[r2SCAN meta-GGA] WBr2Cl2 in P2/c, #13: magnetic moment per atom = 0.40 Bohr magnetons per atom